## NbMo₂ReS₈ in Pm, ultrathin sheet, 1 layer
PBE+D3(BJ) results
ionisation energy: 5.59 eV

## Mg4SSe3 in P-6m2, (11-20) surface, 8.9 Å film
DFT-PBEsol results
ionisation energy: 5.52 eV

## 2H-gallium antimonide (11-20) surface, 8.5 Å film
DFT (r2SCAN) results
ionisation energy: 5.00 eV
experiment: GaSb (F-43m): ionisation energy 4.71 eV (photothreshold)

## layered hexagonal aluminum nitride (0001) surface, 6.3 Å film
DFT-PBEsol results
ionisation energy: 5.46 eV
experiment: AlN (P63mc): ionisation energy 9.5 eV (air-exposed epitaxial film, unchanged after sputter and anneal, synchrotron ARUPS)

## In₂GaPAs₂ (100) surface in Imm2, 6.3 Å film
DFT-PBE results
ionisation energy: 4.99 eV

## CsTlClI in P4mm, (110) surface, 3.5 Å film
DFT-PBE results
ionisation energy: 4.95 eV

## Cs₂NF, (100) thin film, about 7 Å thick (on the ordered crystal's own axes)
PW91 results
ionisation energy: 4.12 eV

## ordered AlSe₀.₅S₀.₅, neutral S-site vacancy in a sheet, 36-atom cell
hybrid DFT (HSE06) results
ionisation energy: 6.04 eV

## orthorhombic thallium(I) iodide, ultrathin sheet, 1 layer
DFT (LDA) results
ionisation energy: 5.39 eV
experiment: TlI (Cmcm): ionisation energy 5.6 eV (photoelectric emission)

## ZnSnSb2 in I-42d, (110) surface, 4.5 Å film
HSE03 results
ionisation energy: 5.09 eV

## ordered PbS₀.₅Se₀.₅ (100) surface in Pmn2₁, 6.4 Å film
DFT (LDA) results
ionisation energy: 4.72 eV

## antimony triselenide, ultrathin sheet
PBE0@PBE results
ionisation energy: 6.06 eV